First-principles data

compound	space group	system	method	result
Bi14PdBr16	P-1, No. 2	-	r2SCAN+rVV10	B0 19 GPa
MoFe6Sb4	I4mm, No. 107	-	r2SCAN meta-GGA	total magnetic moment per atom 1.47 Bohr magnetons per atom
TiAl2Ge(116) slab	I4/mmm, No. 139	-	r2SCAN meta-GGA	specific surface energy 0.96 J m⁻²
Pd2AuIn	P4/mmm, No. 123	-	r2SCAN meta-GGA	E_f -0.48 eV/atom
Li2MgSnS4	Pc, No. 7	-	HSE06 hybrid DFT	theoretical energy band gap 3.67 eV
Hg2ZnS3	Cmc21, No. 36	-	r2SCAN meta-GGA	E_f -0.46 eV/atom
TiWO5(100) slab	C2, No. 5	on: anion	r2SCAN+U	H adsorption energy at an anion site -1.05 eV
Ce3PtZrO9	Fmmm, No. 69	-	r2SCAN meta-GGA	E_f -3.19 eV/atom